β-Si3N4 (0001) with surface densities of 6.0 nm⁻² for OH and 6.0 nm⁻² for NH, C atom (in C12H33N4Zr; bonded to 3 H and C; C-C 1.51 Å) of reacted Zr(NEtMe)4 (turned into C12H33N4Zr (with H from the slab, on O)), surface coverage 0.67 nm⁻² by PBEsol ΔSCF on r²SCAN+rVV10 geometries (remark: not checked against measurements; the surface is metastable, as it has a lower form; other products may be lower) => C 1s chemical shift with respect to C bonded to 3 H and C in TEMAZ vapor 0.53 eV
Si4O5N2 in the amorphous state, reaction Si-O + H2 → Si-H + H-O of one molecule with one Si-O bond, scission of a representative 1.63 Å bond, with 2 O and 2 N around the attacked silicon and 2 Si subtending 152° at the leaving oxygen by r²SCAN+rVV10 (remark: this method missed its lab check on reaction energies; a learned potential made the glass) => reaction energy ΔE referenced to the isolated molecule and the bare glass, negative if favorable 2.10 eV
product complex (PC) for RhClI2 + HI → RhI3 + HCl (protolysis, gas phase), spin singlet by PW6B95-D3(BJ)//ωB97X-D3(BJ) (remark: not checked against measurements; a ground state's spin is unsure) => relative enthalpy ΔH at 298 K (isolated reactants taken as zero) -94.3 kJ/mol
aluminium nitride, W_Al center, spin magnetic moments of 0 and 1 μB in charge states +3 and +2, respectively by DFT-r2SCAN (remark: such values missed their lab check) => PL FWHM (0 K, electron capture, initial charge +3) 0.51 eV
a-InGaZnO (In:Ga:Zn = 3:2:1), O atom (neighbours In at 2.01 Å (which has 5 O), In at 2.11 Å (5 O), In at 2.19 Å (5 O); 2.63 Å from the defect) at an O vacancy (charge +2; the missing O was bonded to 3 In and 1 Ga; nearest metals In at 2.3 Å, In at 2.4 Å, Ga at 2.4 Å, In at 2.5 Å and Ga at 3.7 Å) by r²SCAN ΔSCF (remark: not checked against measurements; a learned potential made the glass; without the cell's charged background, about 0.2 eV higher per unit of positive charge) => O 1s core-level binding energy shift relative to the O average in the defect-free film 0.29 eV
Ga2O3 in the amorphous state, Ga atom (bonded to 4 O at 1.84 to 1.87 Å) (the higher in coupling of 2 such), defect-free quenched configuration #5 by LAK on r²SCAN geometries (remark: such values missed their lab check; a learned potential made the glass) => ⁷¹Ga quadrupole coupling constant (C_Q) 15.0 MHz
wurtzite ZnO with Li on 8.33% of the cation sites and Al on 8.33% of the cation sites, stress-free, one quasi-random Zn40Li4Al4O48 cell, lowest unconstrained path found for polarization reversal in 48 formula units by HSE06 on r²SCAN+rVV10 geometries (remark: not checked against measurements) => transition-state energy for polarization switching, relative to the initial polar state 38.2 meV per formula unit
the reaction Ru(CH2CHCHCH2)(PhEt)* → Ru(PhEt)* + CH2CHCHCH2* on Ru(10-15) precovered with 1.2 PhEt per nm², 1.69 nm² cell, PhEt: ethylbenzene by optB88-vdW//rev-vdW-DF2 (remark: the same calculation in rev-vdW-DF2 missed its lab check on clean surfaces' barriers; an adsorbate's ring lies on the surface, and has nearly left its metal; the barrier may be too high, as the path starts above the reactants' lowest state; the saddle has no imaginary mode on a rigid slab) => barrier height from the adsorbed reactant to the transition state 0.64 eV